Computed values

Task: estimate the DFT (r2SCAN) result for Mg2B (P-3m1).
Answer: near-Fermi-level density of states (DOS, window half-width ≈ 0.2 eV) 0.264 states/eV per atom, G_VRH 44.37 GPa, VRH-averaged elastic modulus E 109.3 GPa, elastic stiffness c11 188.9 GPa, elastic stiffness c12 35.13 GPa and elastic stiffness c13 20.12 GPa

Q: What does hybrid DFT (HSE06) give for BaPb3Te4 (Cmmm, #65)?
A: The calculated band gap E_g is 1.53 eV.

Q: What does BEEF-vdW give for CoTa2 (I4/mcm, #140) (remark: without LO-TO splitting)?
A: The highest-frequency Γ mode without LO–TO splitting is 323 1/cm.

Q: What does DFT (PBEsol) give for AlNaS2 (P-4m2, #115)?
A: The calculated band gap E_g is 2.33 eV.